At the r2SCAN+rVV10 level, LaNiCu2 in R3m shows a formation energy per atom of -0.2 eV/atom.
At the HSE06 level, CuCa4 in Pm-3m (remark: without LO-TO splitting) shows a highest-frequency Γ mode without LO–TO splitting of 205 1/cm.